Relaxed structures from a DFT study of Mo on Si's site near the interface of amorphous SiO2 on monolayer MoS2

They can include metastable forms and reference structures, such as a clean host or a free molecule. Learned potentials proposed many of the starting structures, and made any amorphous part.

A periodic cell (H8Mo17O86S32Si40, charge -1, net moment 1 μB), relaxed in HSE06+D3(BJ):
183
Lattice="12.6898 0 0 0 10.9897 0 0 0 22.2049" pbc="T T T"
S 0.938 0.105 1.469
S 4.106 0.106 1.461
S 7.283 0.106 1.461
S 10.459 0.099 1.463
S 8.877 2.849 1.471
S 2.521 2.856 1.467
S 5.701 2.851 1.466
S 12.046 2.851 1.472
S 0.941 5.596 1.475
S 4.11 5.591 1.472
S 7.289 5.587 1.482
S 10.473 5.59 1.49
S 2.529 8.341 1.498
S 5.701 8.34 1.471
S 8.878 8.345 1.468
S 12.033 8.336 1.479
Mo 0.94 1.932 3.003
Mo 4.109 1.937 2.993
Mo 7.286 1.933 3
Mo 10.459 1.929 3.002
Mo 2.526 4.681 3.008
Mo 5.694 4.676 3.005
Mo 8.877 4.671 3.012
Mo 12.055 4.676 3.013
Mo 0.93 7.422 3.012
Mo 4.115 7.416 3.005
Mo 7.296 7.426 2.999
Mo 10.455 7.431 3.009
Mo 2.523 10.187 3.005
Mo 5.693 10.185 2.993
Mo 8.866 10.172 2.994
Mo 12.043 10.173 2.999
S 0.937 0.103 4.538
S 4.11 0.117 4.524
S 7.282 0.102 4.529
S 10.45 0.088 4.516
S 2.529 2.846 4.536
S 5.697 2.844 4.533
S 8.874 2.838 4.539
S 12.047 2.844 4.532
S 0.946 5.594 4.548
S 4.114 5.591 4.541
S 7.287 5.594 4.535
S 10.466 5.597 4.538
S 2.527 8.347 4.534
S 5.706 8.344 4.515
S 8.867 8.348 4.535
S 12.041 8.349 4.543
H 5.08 9.016 6.569
H 10.914 6.379 6.712
O 10.871 1.409 7.182
H 10.91 0.466 7.347
O 4.705 9.566 7.266
O 10.874 3.938 7.72
O 10.911 6.582 7.659
H 10.201 8.289 7.742
O 9.689 9.109 7.828
O 0.518 2.642 7.892
Si 11.577 2.534 8.07
O 7.221 9.935 8.107
Si 5.646 10.136 8.429
Si 10.74 5.275 8.616
O 5.229 0.686 8.699
O 3.021 2.16 8.838
Si 8.405 9.072 8.797
O 7.926 7.56 9.131
Si 1.465 2.337 9.178
O 9.258 5.304 9.276
Si 4.473 1.846 9.502
O 5.412 3.148 9.497
O 6.522 5.41 9.526
O 11.352 2.253 9.677
O 11.937 5.259 9.708
O 0.884 0.94 9.821
Si 7.951 6.11 9.806
O 5.417 9.328 9.808
O 8.757 9.733 10.23
O 1.219 3.52 10.277
Si 5.48 4.501 10.363
Si 12.108 1.095 10.519
O 3.991 5.096 10.46
O 1.611 6.089 10.505
O 11.174 10.767 10.488
Si 0.507 4.921 10.655
O 3.668 7.625 10.717
Si 4.479 8.947 11.032
O 4.279 1.528 11.078
Si 9.684 10.665 11.121
O 9.043 1.174 11.198
Si 3.076 6.215 11.156
O 3.387 10.101 11.326
O 8.02 6.065 11.425
O 5.899 4.332 11.927
O 10.45 5.901 11.95
Si 3.679 0.48 12.134
O 12.413 1.496 12.063
O 9.037 3.619 12.207
O 0.088 4.985 12.239
O 5.437 8.758 12.33
Si 8.531 2.095 12.426
Si 9.039 5.243 12.355
O 6.911 2.079 12.482
O 0.644 10.071 12.499
O 12.362 7.603 12.621
O 9.761 10.082 12.639
O 2.319 1.091 12.738
O 3.034 6.098 12.784
Si 11.771 6.113 12.834
Si 0.785 0.642 12.937
Si 6.034 3.272 13.129
O 4.759 0.091 13.279
Si 0.429 8.77 13.424
O 7.296 10.33 13.433
Si 5.778 9.839 13.485
O 4.602 2.843 13.744
O 9.021 1.312 13.782
Si 8.821 10.677 13.83
O 8.791 5.583 13.901
O 1.894 8.225 13.861
Si 2.599 6.806 14.175
O 6.878 3.824 14.407
O 11.331 6.015 14.391
O 0.418 0.798 14.492
O 12.294 9.286 14.731
O 5.574 9.132 14.911
O 1.544 5.912 15.022
Si 9.841 6.014 15.041
O 3.908 7.084 15.095
O 9.19 10.031 15.242
Si 4.041 2.817 15.275
O 2.702 3.678 15.334
O 9.243 7.421 15.55
Si 12.664 10.641 15.554
O 3.8 1.287 15.727
Si 4.762 8.178 15.903
Si 6.719 3.655 16.011
Si 1.715 4.7 16.091
O 9.896 4.933 16.235
O 5.132 3.509 16.267
Si 9.181 8.832 16.318
O 11.461 0.274 16.39
O 7.474 2.31 16.538
O 0.367 3.896 16.52
O 1.242 10.306 16.487
O 7.372 4.892 16.84
O 3.818 9.198 16.795
Mo 2.709 0.391 16.98
O 5.782 7.475 16.957
O 10.514 8.841 17.216
O 7.836 9.026 17.224
Si 8.881 4.857 17.49
O 2.342 5.287 17.471
O 1.68 1.892 17.579
O 9.415 0.971 17.809
Si 0.471 2.904 17.837
Si 11.01 0.757 17.861
Si 8.26 2.076 17.941
Si 6.652 8.303 18.081
O 11.783 2.134 18.185
O 8.995 3.481 18.317
O 9.267 6.088 18.427
Si 3.897 9.347 18.451
O 12.655 8.354 18.715
Si 11.159 8.976 18.696
O 3.445 10.89 18.654
O 5.463 9.153 18.828
O 7.149 1.641 19.028
O 2.768 8.378 19.049
O 11.291 10.58 18.958
O 0.853 3.857 19.094
Si 1.967 5.038 19.051
O 7.412 7.584 19.303
Si 1.275 7.968 19.611
O 1.33 6.364 19.693
Si 8.932 7.09 19.652
O 10.089 8.238 19.674
H 7.413 1.377 19.909
H 3.639 3.795 19.874
O 3.288 4.684 19.906
O 1.017 8.712 21.004
O 8.957 6.356 21.067
H 8.161 6.096 21.539
H 1.645 8.606 21.73

A periodic cell (H8Mo16O86S32Si41), relaxed in r2SCAN+rVV10:
183
Lattice="12.6898 0 0 0 10.9897 0 0 0 22.2049" pbc="T T T"
S 2.386 2.731 1.507
S 5.565 2.725 1.507
S 8.737 2.72 1.507
S 11.907 2.726 1.504
S 0.804 5.48 1.511
S 3.974 5.47 1.512
S 7.149 5.466 1.513
S 10.324 5.473 1.511
S 2.397 8.221 1.544
S 5.564 8.221 1.512
S 8.739 8.229 1.514
S 11.898 8.216 1.521
S 0.799 10.968 1.515
S 3.971 10.969 1.509
S 7.146 10.967 1.51
S 10.32 10.961 1.508
Mo 0.804 1.812 3.064
Mo 3.976 1.814 3.06
Mo 7.15 1.809 3.066
Mo 10.322 1.806 3.065
Mo 2.388 4.558 3.071
Mo 5.562 4.553 3.067
Mo 8.74 4.55 3.065
Mo 11.908 4.56 3.062
Mo 0.798 7.304 3.078
Mo 3.983 7.299 3.073
Mo 7.157 7.303 3.062
Mo 10.316 7.302 3.073
Mo 8.73 10.049 3.068
Mo 2.389 10.063 3.077
Mo 5.559 10.058 3.068
Mo 11.904 10.05 3.072
S 2.39 2.724 4.623
S 5.562 2.723 4.623
S 8.739 2.72 4.625
S 11.91 2.735 4.605
S 0.798 5.47 4.631
S 3.978 5.467 4.627
S 7.153 5.468 4.62
S 10.318 5.466 4.622
S 2.393 8.224 4.631
S 5.573 8.215 4.613
S 8.729 8.217 4.628
S 11.9 8.219 4.635
S 0.798 10.976 4.632
S 3.974 10.985 4.621
S 7.144 10.971 4.627
S 10.31 10.961 4.614
H 4.832 8.758 6.866
O 11.117 1.356 7.129
H 11.811 6.708 7.26
O 4.599 9.557 7.35
H 10.771 0.54 7.505
O 10.959 3.955 7.673
H 10.219 8.35 7.711
O 11.008 6.637 7.788
O 9.686 9.162 7.76
O 0.617 2.724 7.922
O 7.181 9.861 8.015
Si 11.675 2.555 8.052
Si 5.638 10.091 8.465
Si 10.813 5.253 8.642
O 5.27 0.653 8.716
Si 8.405 9.083 8.746
O 3.085 2.137 8.868
O 8.009 7.556 9.103
Si 1.531 2.325 9.215
O 9.315 5.296 9.237
O 5.491 3.136 9.445
Si 4.546 1.837 9.522
O 6.599 5.413 9.491
O 11.373 2.237 9.632
O 0.904 0.908 9.772
O 11.976 5.125 9.757
Si 8.022 6.111 9.796
O 5.506 9.28 9.855
O 8.714 9.813 10.153
Si 5.52 4.511 10.288
O 4.036 5.133 10.263
O 1.293 3.458 10.37
O 1.628 6.055 10.44
O 11.173 10.74 10.422
Si 12.122 1.06 10.467
Si 0.562 4.866 10.708
O 3.661 7.649 10.716
O 9.098 1.228 11.143
O 4.39 1.561 11.111
Si 3.113 6.189 11.053
Si 4.51 8.947 11.065
Si 9.678 10.694 11.066
O 3.454 10.151 11.293
O 8.104 6.077 11.414
O 5.854 4.364 11.875
O 12.414 1.467 12.009
O 10.549 5.98 11.996
Si 3.73 0.514 12.145
O 9.128 3.663 12.187
O 0.164 4.984 12.293
O 6.961 2.135 12.408
Si 8.586 2.145 12.38
Si 9.134 5.287 12.37
O 5.434 8.75 12.387
O 0.731 10.075 12.515
O 9.718 10.094 12.577
O 2.345 1.148 12.673
O 3.094 5.948 12.665
O 12.527 7.606 12.744
Si 0.819 0.667 12.895
Si 11.874 6.135 12.906
Si 6.045 3.295 13.068
O 4.752 0.092 13.335
Si 0.683 8.77 13.466
O 7.285 10.339 13.529
Si 5.763 9.827 13.56
O 9.045 1.345 13.734
O 4.641 2.788 13.711
O 2.203 8.223 13.699
Si 8.834 10.712 13.806
O 8.862 5.599 13.921
Si 2.763 6.735 14.042
O 6.876 3.895 14.334
O 0.422 0.875 14.437
O 11.399 6.01 14.453
O 1.588 6.017 14.927
O 4.134 6.83 14.913
O 0.041 9.274 14.883
O 5.519 9.108 14.975
Si 9.895 6.053 15.075
Si 4.051 2.856 15.229
O 2.8 3.844 15.235
O 9.328 10.103 15.199
O 9.31 7.486 15.538
Si 0.267 10.728 15.581
O 3.567 1.405 15.742
Si 6.758 3.678 15.939
Si 4.803 7.959 15.856
Si 1.796 4.826 16.015
O 5.184 3.443 16.233
O 9.925 5.008 16.306
Si 9.219 8.913 16.284
O 7.579 2.351 16.417
O 1.638 10.695 16.428
O 11.761 0.215 16.513
O 0.498 3.956 16.494
O 3.643 8.672 16.731
O 7.371 4.92 16.788
O 5.915 7.389 16.907
Si 2.666 0.835 16.958
O 7.833 9.137 17.117
O 10.495 8.936 17.256
O 2.444 5.448 17.373
Si 8.844 4.915 17.509
O 9.599 1.123 17.582
O 1.857 2.028 17.678
Si 8.352 2.103 17.833
Si 11.152 0.839 17.865
Si 0.601 3.045 17.862
O 3.624 0.071 18.008
Si 6.65 8.399 17.969
Si 3.83 9.457 18.14
O 11.957 2.207 18.211
O 8.954 3.533 18.337
O 9.153 6.161 18.464
O 5.415 9.308 18.555
H 6.649 0.935 18.744
O 12.641 8.516 18.708
Si 11.127 9.099 18.732
O 7.359 1.539 18.973
Si 2.096 5.253 18.957
O 11.24 10.701 19.04
O 0.97 4.069 19.064
O 2.695 8.87 19.128
O 7.388 7.805 19.28
O 1.481 6.596 19.596
Si 8.871 7.226 19.648
Si 1.28 8.199 19.596
O 3.482 4.849 19.685
O 10.084 8.316 19.713
H 3.51 4.83 20.645
O 8.839 6.54 21.105
O 0.901 8.773 21.055
H 8.08 6 21.345
H 1.581 8.741 21.739

A periodic cell (H16Mo33O172S64Si81, charge +1, net moment 1 μB), relaxed in HSE06+D3(BJ):
366
Lattice="12.6898 10.9897 0 -12.6898 10.9897 0 0 0 22.2049" pbc="T T T"
S -0.791 2.783 1.539
S 2.377 2.788 1.541
S -5.549 5.523 1.547
S -2.371 5.528 1.547
S 0.795 5.536 1.543
S 3.964 5.526 1.54
S -7.136 8.276 1.547
S -3.958 8.283 1.543
S -0.799 8.274 1.549
S 5.556 8.281 1.541
S 8.732 8.287 1.546
S -8.729 11.026 1.543
S -5.553 11.025 1.539
S -2.376 11.02 1.537
S 0.792 11.031 1.544
S 3.963 11.033 1.538
S 7.138 11.029 1.541
S 10.313 11.02 1.542
S -7.134 13.772 1.538
S -3.959 13.769 1.537
S -0.788 13.776 1.537
S 2.379 13.784 1.541
S 5.557 13.777 1.542
S 8.729 13.769 1.542
S -5.547 16.516 1.542
S -2.37 16.522 1.545
S 0.798 16.528 1.548
S 3.966 16.519 1.55
S 2.387 8.281 1.571
S -11.899 11.025 1.55
S -0.8 19.264 1.558
S 2.388 19.267 1.583
Mo 0.795 1.869 3.08
Mo -3.957 4.609 3.08
Mo -0.79 4.618 3.077
Mo 2.38 4.616 3.083
Mo -5.54 7.361 3.074
Mo -2.381 7.36 3.082
Mo 0.79 7.362 3.085
Mo 3.972 7.357 3.079
Mo 7.148 7.362 3.071
Mo -10.31 10.121 3.093
Mo -7.14 10.116 3.079
Mo -3.967 10.107 3.075
Mo -0.792 10.109 3.08
Mo 2.38 10.123 3.084
Mo 5.549 10.118 3.076
Mo 8.72 10.108 3.079
Mo -8.722 12.862 3.073
Mo -5.548 12.857 3.075
Mo -2.376 12.854 3.074
Mo 0.797 12.861 3.077
Mo 3.967 12.864 3.073
Mo 7.141 12.858 3.08
Mo 10.312 12.854 3.079
Mo -7.136 15.601 3.075
Mo -3.958 15.599 3.075
Mo -0.79 15.609 3.077
Mo 2.381 15.607 3.088
Mo 5.553 15.603 3.084
Mo 3.974 18.343 3.091
Mo -2.383 18.35 3.087
Mo 0.788 18.351 3.095
Mo -0.795 21.098 3.087
S -0.788 2.792 4.6
S 2.383 2.783 4.617
S -5.543 5.529 4.615
S -2.378 5.526 4.614
S 0.791 5.53 4.622
S 3.971 5.527 4.616
S -7.122 8.273 4.603
S -3.966 8.277 4.616
S -0.795 8.279 4.621
S 2.384 8.282 4.617
S 5.562 8.273 4.597
S 8.718 8.277 4.618
S -11.9 11.034 4.627
S -8.722 11.044 4.614
S -5.55 11.029 4.614
S -2.388 11.018 4.6
S 0.791 11.033 4.621
S 3.965 11.045 4.609
S 7.135 11.028 4.617
S 10.3 11.019 4.606
S -7.134 13.773 4.614
S -3.958 13.768 4.614
S -0.788 13.782 4.596
S 2.382 13.772 4.619
S 5.554 13.771 4.619
S 8.73 13.769 4.62
S -5.545 16.517 4.609
S -2.382 16.513 4.614
S 0.789 16.517 4.628
S 3.971 16.514 4.628
S -0.8 19.267 4.629
S 2.383 19.271 4.627
H 4.899 8.9 6.735
H -7.792 8.85 6.755
O -1.541 12.357 7.113
O 11.056 12.4 7.132
H -0.85 6.729 7.237
H -0.832 17.691 7.223
O -8.079 9.568 7.325
O 4.632 9.63 7.3
H -1.898 11.545 7.477
H 10.801 11.544 7.48
O -1.713 3.989 7.687
H -2.477 8.336 7.708
O -3.014 9.142 7.748
O -1.693 14.947 7.672
H -2.462 19.318 7.702
O -1.639 6.667 7.779
O 9.7 9.139 7.752
O -1.622 17.629 7.764
O 0.61 2.714 7.903
O 0.648 13.709 7.911
Si -1.021 2.578 8.049
O -5.507 9.871 8.005
O 7.199 9.86 8.014
Si -0.981 13.545 8.04
Si -7.05 10.111 8.434
Si 5.656 10.108 8.444
Si -1.845 5.294 8.638
Si -1.829 16.254 8.62
Si -4.287 9.094 8.737
Si 8.425 9.088 8.74
O -7.414 11.663 8.69
O 5.315 11.652 8.761
O -9.605 13.14 8.838
O 3.112 13.121 8.875
O -4.694 7.582 9.133
O 8.034 7.573 9.139
Si 1.533 2.337 9.188
O -3.338 5.351 9.239
Si 1.556 13.31 9.203
O -3.324 16.314 9.216
O -7.2 14.142 9.417
O -6.052 5.407 9.506
Si -8.143 12.845 9.484
Si 4.568 12.836 9.54
O 5.499 14.142 9.469
O -6.033 16.39 9.459
O -1.296 2.258 9.635
O -1.28 13.215 9.617
O -0.673 16.13 9.741
O 0.917 0.928 9.774
O -0.681 5.171 9.752
Si -4.644 6.132 9.805
O 5.481 9.246 9.796
O -7.199 9.317 9.83
O 0.932 11.892 9.755
Si -4.623 17.102 9.786
O -3.965 9.847 10.126
O 8.744 9.848 10.126
O 4.092 5.179 10.249
O 1.307 3.477 10.336
Si -7.131 15.516 10.25
Si 5.554 15.513 10.309
O 4.083 16.157 10.313
O -1.499 10.74 10.414
Si -0.536 12.037 10.448
O 1.314 14.447 10.354
O 1.669 17.042 10.431
Si -0.548 1.091 10.472
O 1.672 6.058 10.459
O 11.192 10.777 10.458
Si 0.589 4.883 10.694
Si 0.599 15.859 10.685
O 3.668 18.665 10.729
O 3.672 7.665 10.803
Si -8.168 8.971 11.047
Si 3.154 6.189 11.069
Si 4.545 8.964 11.056
Si -2.994 10.699 11.051
Si 9.684 10.718 11.063
O -8.304 12.568 11.074
O 4.4 12.571 11.129
Si 3.136 17.205 11.071
O -3.569 12.223 11.157
O 9.095 12.235 11.156
O -9.231 10.163 11.301
O 3.497 10.167 11.296
O -4.558 6.086 11.423
O -4.553 17.032 11.404
O -6.79 15.361 11.836
O 5.893 15.362 11.893
O -0.231 1.499 12.014
O -2.121 5.971 12.002
O -0.237 12.412 11.995
O -2.115 16.958 11.975
Si -8.933 11.522 12.116
O -3.538 3.67 12.205
Si 3.755 11.513 12.154
O -3.518 14.643 12.226
O 0.188 4.981 12.279
O 5.516 8.806 12.346
O 0.2 15.994 12.268
Si -3.536 5.292 12.375
O -7.229 8.79 12.36
O -5.686 13.145 12.45
Si -4.061 13.127 12.403
Si 8.61 13.148 12.402
Si -3.519 16.268 12.368
O 0.798 10.031 12.547
O 6.992 13.147 12.475
O 0.748 21.093 12.524
O -2.962 10.079 12.554
O 9.704 10.098 12.565
O 3.141 5.894 12.676
O -10.302 12.147 12.702
O 2.366 12.119 12.696
O 3.085 17.004 12.689
O -0.175 18.622 12.702
O -0.165 7.591 12.772
Si -0.799 6.114 12.905
Si 0.847 11.622 12.895
Si -11.832 11.682 12.886
Si -0.79 17.133 12.868
Si -6.588 14.337 13.049
Si 6.073 14.318 13.1
O -7.889 11.13 13.295
O 4.774 11.095 13.345
Si 0.643 19.779 13.449
Si 0.705 8.731 13.494
Si -6.901 9.86 13.53
O -5.376 10.34 13.535
Si 5.788 9.848 13.557
O 7.303 10.368 13.595
O -3.605 12.308 13.744
O 9.095 12.339 13.741
O 4.672 13.815 13.744
O -8.017 13.88 13.7
O 2.191 8.122 13.761
Si -3.821 10.687 13.796
Si 8.859 10.723 13.809
O 2.137 19.235 13.774
O -3.798 5.604 13.927
O -3.776 16.607 13.916
Si 2.804 6.656 14.059
Si 2.733 17.753 14.074
O -5.781 14.95 14.322
O 0.477 0.9 14.444
O 0.412 11.839 14.424
O 6.879 14.947 14.366
O -1.242 17.018 14.421
O -1.256 5.955 14.456
O -0.065 20.304 14.838
O 1.694 5.838 14.94
O 4.169 6.781 14.93
O 5.505 9.087 14.94
O -7.191 9.16 14.946
O 0.072 9.252 14.904
O 4.094 17.89 14.948
O 1.59 16.996 14.957
Si -2.756 6.011 15.082
Si -2.734 17.061 15.056
O -3.331 10.048 15.178
O 9.389 10.107 15.188
Si -8.513 13.873 15.228
Si 4.082 13.877 15.254
O 2.814 14.837 15.267
O 2.752 3.561 15.446
O -3.308 18.49 15.528
Si 0.166 21.738 15.535
O -3.314 7.439 15.577
Si 0.308 10.711 15.575
O -8.781 12.314 15.749
Si 4.833 7.939 15.841
Si -7.87 8.018 15.846
O 3.637 12.419 15.768
Si -5.851 14.735 15.924
Si 6.767 14.705 15.96
Si 1.798 15.806 16.04
Si 1.798 4.707 16.078
O -7.438 14.531 16.227
O -2.741 4.945 16.297
Si -3.424 8.88 16.282
Si 9.273 8.92 16.27
O 5.194 14.496 16.266
O -2.686 16.031 16.296
O -11.139 10.624 16.439
O 1.708 10.693 16.37
O 7.557 13.349 16.401
O -5.068 13.389 16.388
O 0.443 3.902 16.525
O -0.858 11.175 16.545
O 11.745 11.314 16.506
O 0.52 14.913 16.522
O 3.68 8.63 16.739
O -5.28 4.922 16.84
O -8.973 8.779 16.776
O -5.229 15.954 16.782
O -6.757 7.405 16.861
O 5.964 7.385 16.874
Si 2.718 11.809 16.942
O -4.813 9.094 17.114
O 7.884 9.126 17.095
Mo -9.96 11.857 17.058
O -2.139 19.953 17.245
O -2.156 8.929 17.259
O 2.409 5.32 17.447
O 2.425 16.435 17.403
Si -3.791 4.859 17.526
Si -3.754 15.923 17.503
O 9.492 12.011 17.593
O -3.043 12.109 17.557
O 1.893 12.977 17.681
Si -4.278 13.104 17.782
Si 8.29 13.057 17.823
O 1.62 1.99 17.929
Si 6.698 8.386 17.938
Si -1.499 11.803 17.872
Si 11.055 11.828 17.872
Si 0.641 13.991 17.877
Si 0.378 3.12 17.955
Si -5.97 8.325 17.964
O 3.67 11.035 17.987
Si 3.877 9.437 18.13
O -0.94 2.265 18.241
O -0.692 13.16 18.235
O -3.728 3.459 18.326
Si -8.769 9.32 18.283
O -8.966 10.98 18.292
O -3.656 14.522 18.293
O -3.396 6.047 18.517
O 5.467 9.296 18.528
O -3.451 17.134 18.494
O 0.002 8.536 18.716
Si -1.526 9.08 18.734
O -7.206 9.155 18.669
O -0.013 19.527 18.741
Si -1.533 20.089 18.734
H 6.662 11.824 18.782
O -5.367 12.497 18.806
Si 2.008 5.225 19.028
O 11.255 10.708 19.025
O 7.255 12.557 18.951
Si 2.095 16.218 18.991
O 0.756 4.16 19.116
O 2.745 8.868 19.128
O -1.459 10.682 19.052
O 1.031 14.988 19.089
O -5.212 7.669 19.222
O 7.431 7.779 19.24
O -9.96 8.743 19.179
O 1.524 6.625 19.619
Si 1.325 8.23 19.612
H 4.001 15.204 19.588
O 1.424 17.53 19.621
Si -3.73 7.144 19.656
O -2.547 8.262 19.701
H -5.094 12.19 19.669
Si -3.783 18.211 19.652
Si 1.276 19.129 19.652
O -2.581 19.312 19.698
O 3.307 4.658 19.795
O 3.451 15.95 19.824
H 3.368 4.742 20.747
O -3.793 6.518 21.131
O 0.958 8.809 21.063
O -3.835 17.558 21.115
O 0.93 19.727 21.097
H -4.578 6.053 21.424
H -4.633 17.127 21.425
H 1.605 8.731 21.771
H 1.561 19.6 21.816
